Formula  Case  Method  Remark  ⁶⁷Zn quadrupole coupling C_Q (eQV_zz/h) [MHz]  EFG tensor asymmetry
reduced-density amorphous InGaZnO4 (ρ = 5.53 g cm⁻³)  Zn atom (bonded to 4 O at 1.84 to 2.19 Å), melt-quench model no. 8, without defects  r2SCAN  such values missed their lab check; a learned potential made the glass  -39.7  0.73